Computed values

## monoclinic hafnium oxide (No. 14), tin-lutetium pair (Sn_Hf–Lu_Hf), charge 0, spin 1/2, about C1 symmetry, nucleus: Lu with 7 O at 2.13 to 2.39 Å, part of the defect, 4.5 Å from the atom with the most spin
r²SCAN on HSE06 geometries results
remark: the isotropic part lacks core polarization
isotropic hyperfine constant a_iso of lutetium-175: 53.9 MHz
anisotropic ¹⁷⁵Lu hyperfine constant b (A∥ = a + 2b): 16.2 MHz